- BaSi(PO4)2 (R-3m): r2SCAN ⟨V_Bader⟩(Ba) 27.3 Å3, ⟨V_Bader⟩(Si) 2.4 Å3, ⟨V_Bader⟩(P) 2.6 Å3, ⟨V_Bader⟩(O) 15.0 Å3
- Sr2AuO3 (Immm): r2SCAN modulus of rigidity (G) 44.9 GPa, Young's modulus E 117 GPa, Poisson's ratio ν 0.30, crystal density 7.27 g/cm^3, B 88.6 GPa, elastic anisotropy index Aᵁ 2.0
- Sc3Ni4Ge4 (Immm): r2SCAN plasma frequency 2.61 eV, square root of the mean-square Fermi velocity 2.97 ×10⁵ m/s, product of electrical resistivity ρ and carrier mean free path λ 23.7 ×10⁻¹⁶ Ω m², minimum unscreened plasma frequency 2.01 eV, largest principal plasma frequency 3.22 eV, ρ × λ (best axis) 17.7 ×10⁻¹⁶ Ω m²
- monoclinic Ga3O3N (Pm, No. 6): r2SCAN with spin–orbit coupling magnitude of the valence-band spin splitting 0.00 meV, energy separation of the spin-split conduction bands 0.00 meV
- CaBiNiO(PO4)2 (Pnma): r2SCAN+U magnetic moment per atom 0.00 μ_B/atom
- orthorhombic HfSi2 (Fddd, No. 70): r2SCAN formation enthalpy -0.48 eV/atom
- rhombohedral CeNi(BO3)2 (R-3, No. 148): r2SCAN+U maximum local spin magnetic moment μ_spin within a sphere 1.72 μ_B
- monoclinic PdGa2Al8 (C2/m, No. 12): r2SCAN formation enthalpy -0.10 eV/atom